Computed values

half-Heusler PtSnTi (F-43m) | r²SCANh | theoretical smallest valence-to-conduction band separation at the same k-point 2.23 eV | theoretical fundamental gap including spin–orbit effects 1.38 eV | D_calc 10.23 g/cc | ΔE vs. competing phases -286 meV atom⁻¹